{"formula": "InGaZnO₄ (amorphous, low density, 5.24 g/cm³)", "case": "O atom (neighbours Zn at 1.92 Å (which has 3 O), In at 2.14 Å (5 O), Zn at 2.25 Å (4 O), In at 2.37 Å (3 O); 2.11 Å from the defect) at an O vacancy holding one H (charge -1; as H on metal; the missing O was bonded to 1 In, 1 Ga and 1 Zn; nearest metals Zn at 1.6 Å, Ga at 2.1 Å, In at 2.7 Å, In at 3.6 Å and In at 3.7 Å)", "xc": "r2SCAN ΔSCF", "remark": "not checked against measurements; a learned potential made the glass; metals trap two of the electrons, and in HSE06 such forms are almost never as stable as charge +1; includes a lasting rearrangement of the glass; without the cell's charged background, about 0.2 eV higher per unit of positive charge", "oxygen 1s core-level binding energy minus its mean value in the film without defects [eV]": -0.18}